{"formula": "ordered Rb₀.₅Li₀.₅Cl", "sg": "P3₁21", "xc": "r²SCAN", "static relative permittivity": 5}
{"formula": "KLi₆TaO₆", "sg": "R3̄m", "xc": "r²SCAN", "static relative permittivity": 11}
{"formula": "Hf₂Cl₇", "sg": "C2", "xc": "r2SCAN+rVV10", "static relative permittivity": 6}
{"formula": "LiLuTe₂", "sg": "R3̄m", "xc": "r2SCAN+rVV10", "static relative permittivity": 18}
{"formula": "NbO₂I", "sg": "Pnma", "xc": "r2SCAN+D4", "static relative permittivity": 14}
{"formula": "NaSc(SO₄)₂", "sg": "C2/m", "xc": "r2SCAN+rVV10", "static relative permittivity": 8}
{"formula": "yttrium niobate", "sg": "P2/c", "xc": "HSE", "static relative permittivity": 17}
{"formula": "double perovskite cesium sodium yttrium fluoride", "xc": "HSE", "static relative permittivity": 9}
{"formula": "Y₃ScO₆", "sg": "Ia3̄", "xc": "r²SCAN", "static relative permittivity": 14}
{"formula": "NaMgF3", "sg": "Pnma", "xc": "r²SCAN", "static relative permittivity": 7}
{"formula": "CsAgBr₂", "sg": "Cmcm", "xc": "r²SCAN", "static relative permittivity": 9}
{"formula": "NaRhTe2", "sg": "R-3m", "xc": "r2SCAN+rVV10", "static relative permittivity": 19}
{"formula": "Pt₃P₂S₈", "sg": "P3̄m1", "xc": "r2SCAN+D4", "static relative permittivity": 7}
{"formula": "K2TlInTe4", "sg": "I-42m", "xc": "r2SCAN+rVV10", "static relative permittivity": 13}
{"formula": "BaNd₂ZnO₅", "sg": "I4/mcm", "xc": "r²SCAN", "static relative permittivity": 24, "expt.": "static permittivity 22.6 (ceramic, microwave frequency)"}
{"formula": "zinc indium telluride", "sg": "I4̄", "xc": "GGA-PBEsol", "static relative permittivity": 14}
{"formula": "sodium thiophosphate", "sg": "Pmn2₁", "xc": "r2SCAN+rVV10", "static relative permittivity": 5}
{"formula": "Ca₆Ti₅GeO₁₈", "sg": "P2₁", "xc": "r²SCAN", "static relative permittivity": 131}
{"formula": "LaV₃O₉", "sg": "P2₁/m", "xc": "r²SCAN", "static relative permittivity": 14}
{"formula": "Li2CaSiO4", "sg": "Cm", "xc": "r²SCAN", "static relative permittivity": 10}
{"formula": "rucklidgeite (PbBi₂Te₄)", "xc": "r2SCAN+rVV10", "static relative permittivity": 89}
{"formula": "NaScTi₂N₄", "sg": "R3̄m", "xc": "r²SCAN", "static relative permittivity": 52}
{"formula": "NaSbP₂Se₆", "sg": "P2₁", "xc": "r2SCAN+rVV10", "static relative permittivity": 17}
{"formula": "AgScS₂", "sg": "R3̄m", "xc": "r²SCAN", "static relative permittivity": 30}